Computed values

When wurtzite ZnO(0001), hydroxylated at 5.6 bridging OH per nm², with Br substituted for 5.5 OH per nm² (1.08 nm² surface cell) is calculated with r²SCAN+rVV10 (remark: the polar slab has an unscreened field), the number of back bonds broken in the simulation cell is 0.0.
When Mg_i in Al3N4Y (space group Cm, monoclinic) (ordered alloy, chemical potentials referenced to the elemental phases) is calculated with r²SCAN with HSE06 band edges (remark: a lower state may be missing; not checked against measurements), the formation energy (E_F = E_g/2) is 0.35 eV and the ground-state defect charge for E_F − E_V = E_g/2 is 2 e.
We ran r2SCAN meta-GGA on Ni occupying a Si site at the coincidence-site-lattice Σ5 (210)[001] symmetric tilt boundary in fluorite NiSi2 (substituting for Si on the boundary plane, one antisite atom per 1.30 nm²) (remark: not checked against measurements) and found that its energy of the segregated solute minus that of the solute on a substitutional site in bulk NiSi2 is 0.08 eV.
We ran HISS on V_Si in hafnium silicate (HfSiO4) (space group I4_1/amd, tetragonal) (N↑ − N↓ equivalent to 2 μB at q = -2 and 1 μB at q = -3) (remark: one charge is never the lowest (negative U); the spin is unsure; such values missed their lab check) and found that its Franck–Condon energy E_FC in final charge state -2, from the ground-state geometry of initial charge state -3 is 1.75 eV, its Huang–Rhys factor S for relaxation in charge state -2 from the geometry of charge state -3 is 62, its effective harmonic phonon energy of the q = -2 potential energy curve in the -2/-3 configuration coordinate diagram is 25 meV, its Franck–Condon energy E_FC in final charge state -3, from the ground-state geometry of initial charge state -2 is 1.75 eV, its Huang–Rhys factor S for relaxation in charge state -3 from the geometry of charge state -2 is 63 and its effective harmonic phonon energy of the q = -3 potential energy curve in the -2/-3 configuration coordinate diagram is 24 meV.
We ran transition-state theory on rev-vdW-DF2//r²SCAN+rVV10 on the reaction N-H* + HfCp(NMe2)3 → N-Hf(C5H5)(NMe2)2* + HNMe2 (HfCp(NMe2)3 = (cyclopentadienyl)tris(dimethylamido)hafnium) at a full inhibitor layer of acetylacetone (enol) (bound by Hacac + NH2* → C5H7O2* + NH3; 3.4 per nm²) on amorphous Si3N4 with surface densities of 4.3 NH2 and 4.3 NH per nm² (in-plane cell area 1.16 nm², pressure of the gas 10 Pa) (remark: not checked against measurements; from a constrained structure, not a true saddle; its edge-sharing tetrahedra may be unusually reactive; one patch of a glass that a learned potential made; the final products' energy is unknown; the slab has a lower form; with estimated vibrations) and found that its log10 of the net rate per site in s⁻¹ at 150 °C, ignoring competing reactions is -92.0, its log10 of the net rate per site in s⁻¹ at 250 °C, ignoring competing reactions is -75.3 and its log10 of the net rate per site in s⁻¹ at 350 °C, ignoring competing reactions is -63.9.
When a free-standing (001) film of 6 cation layers cut from polar orthorhombic (Pca21) HfO2 (polar axis c, with 1 H2O taken up on each face per 26 Å² cell, faces named by its polarization as cut) is calculated with LDA on r²SCAN+rVV10 geometries (remark: not checked against measurements; the film left that phase as it relaxed, and what it became depends on the search), the surface excess energy per unit area relative to the parent crystal and gaseous H2O at 0 K, averaged over both sides is 0.581 J m⁻² and the ΔE vs. bulk m-phase (P21/c) and free H2O at 0 K is 206.9 meV per cation.
We ran rev-vdW-DF2 on the reaction Ru(C2H5)Cp(CO)2* → Ru(C2H5)(CO)2* + (Cp)* on Ru(0001) precovered with 7.5 H per nm² (surface cell area 1.59 nm²) (remark: DFT didn't follow the whole path) and found that its length of the breaking Ru-C bond in the transition state is 2.23 angstrom, its modulus of the imaginary harmonic frequency of the transition structure on a rigid slab is 42 cm⁻¹, its total net Bader charge of the adsorbed species in the TS geometry is -0.92 e and its ΔZPE‡ (forward) is -0.08 eV.
When Gd-doped wurtzite AlN with Gd on 16.7% of cation sites ((0001) epitaxial film, -1% biaxial strain, alloy modeled by one Al40Gd8N48 SQS, polarization reversal of 48 formula units along the lowest path found without constraints) is calculated with DFT-LDA (remark: not checked against measurements), the ferroelectric switching barrier is 67.9 meV per formula unit.
When an H atom (neighbours Zn at 1.71 Å (which has 3 O), Zn at 2.00 Å (5 O); nearest O at 2.22 and 2.42 Å) with the most spin in its sphere at interstitial H (charge 0; as H on metal; nearest metals Zn at 1.7 Å, Zn at 2.0 Å, Ga at 2.7 Å, Zn at 2.9 Å and In at 3.2 Å) in amorphous InGaZnO4 is calculated with HSE06 on r²SCAN geometries (remark: a learned potential made the glass; this form is never the stable one in HSE06), the ¹H isotropic hyperfine coupling constant is 969 MHz, the ¹H hyperfine interaction along the principal axis of weakest coupling is 965 MHz, the ¹H HFCC (intermediate-magnitude principal component) is 969 MHz and the principal ¹H hyperfine coupling constant of greatest magnitude is 974 MHz.
We ran RPBE//rev-vdW-DF2 on the reaction Co(Cp)* → Co* + (Cp)* on Co(0001) (remark: this method puts whole depositions too far uphill) and found that its ΔE of reaction with adsorbates at infinite separation is 0.72 eV.
When the Σ3 (110) twist grain boundary in CsCl-type RuAl is calculated with RPBE (remark: not checked against measurements), the grain-boundary energy, γ_GB is 0.610 J m⁻².
We ran r²SCAN+rVV10//rev-vdW-DF2 on adsorbed NO on the Co/Si-terminated (110) surface of CoSi2 (surface cell area 1.21 nm²) (remark: not checked against measurements; may be too high, as it was run without spin) and found that its mean adsorption energy per adsorbate at 0.8 per nm² (negative values mean binding) is -2.12 eV, its mean adsorption energy per adsorbate at 3.3 per nm² (negative values mean binding) is -2.16 eV, its mean adsorption energy per adsorbate at 4.9 per nm² (negative values mean binding) is -2.17 eV and its mean adsorption energy per adsorbate at 6.6 per nm² (negative values mean binding) is -2.17 eV.